{"formula": "triclinic C6H8O4", "sg": "P1, No. 1", "case": "under biaxial strain of +3.6% in the (010) plane, other dimensions fixed", "xc": "rVV10", "remark": "doubtful", "electron effective mass [m_e]": 3.02}
{"formula": "rhombohedral CPb2Si", "sg": "R3m, No. 160", "xc": "HSE06", "density of states within about 0.2 eV of the Fermi level [states/eV per atom]": 0.227}
{"formula": "hexagonal Co3W", "sg": "P-6m2, No. 187", "xc": "rVV10", "density of states within about 0.2 eV of the Fermi level [states/eV per atom]": 1.150, "mean Fermi velocity [10⁵ m/s]": 2.711, "spin polarisation near the Fermi level [%]": -31.74, "largest spin moment on one atom [μB]": 1.723, "orbital moment of the most magnetic element [μB]": 0.105}
{"formula": "Mg2InSbO6", "sg": "R3", "case": "+1% uniaxial strain along [0001]", "xc": "PBEsol", "computed smallest direct gap [eV]": 2.356}
{"formula": "trigonal Al4Co3Ni", "sg": "P3m1, No. 156", "xc": "r2SCAN+rVV10", "transverse speed of sound in a polycrystal [km/s]": 3.244, "elastic Debye temperature [K]": 462.5}
{"formula": "hexagonal AlOZr2", "sg": "P63/mmc, No. 194", "case": "keeping the Ti2AlO lattice", "xc": "HSE06", "bulk modulus [GPa]": 344}
{"formula": "triclinic C8H12O4", "sg": "P-1, No. 2", "case": "at 4 GPa", "xc": "r2SCAN+D3(BJ)", "longest distance from O to its first shell of neighbours [Å]": 1.216, "change in volume [%]": -13.33}
{"formula": "wurtzite GaAs", "sg": "P63mc", "experiment": "GaAs (zinc blende, F-43m): electron mass = 0.067 m_e (0 K)", "xc": "HSE06", "electron effective mass [m_e]": 0.06}
{"formula": "hexagonal Au2Ga2In", "sg": "P63/mmc, No. 194", "case": "+1% [0001] uniaxial strain", "xc": "PBEsol", "volume [Å³/atom]": 20.0}
{"formula": "monoclinic C2H5O3Re", "sg": "P21/c, No. 14", "case": "at 4.5 GPa", "xc": "r2SCAN+D3(BJ)", "electron effective mass [m_e]": 2.84}
{"formula": "CSi7", "sg": "P-4m2", "xc": "GFN1-xTB (tight binding)", "lowest optical phonon at the zone centre (negative if imaginary) [cm⁻¹]": 115.6}
{"formula": "trigonal CuNi2", "sg": "P-3m1, No. 164", "case": "+0.75% isotropic strain within the (0001) plane", "xc": "PBEsol", "magnetic moment [μB/atom]": 0.29}
{"formula": "monoclinic Cu2GeO4", "sg": "C2/c, No. 15", "case": "-1% isotropic strain within the (110) plane", "xc": "r²SCAN", "magnetic moment [μB/atom]": 0.00}
{"formula": "Zr4NbN4", "sg": "I4/m", "case": "on the lattice of Ti4NbN4", "xc": "r²SCAN", "mean distance to the nearest neighbour [Å]": 2.115, "mean distance from the Zr site to its 5 nearest neighbours [Å]": 2.136}
{"formula": "rhombohedral Ba4O12RuSn2Ti", "sg": "R-3m, No. 166", "xc": "r²SCAN", "formation energy [eV/atom]": -2.59}
{"formula": "cubic Mn2Sc", "sg": "Fd-3m, No. 227", "xc": "PBEsol", "Poisson's ratio (Hill average)": 0.382, "longitudinal speed of sound in a polycrystal [km/s]": 6.238, "transverse speed of sound in a polycrystal [km/s]": 2.728, "elastic Debye temperature [K]": 386.4}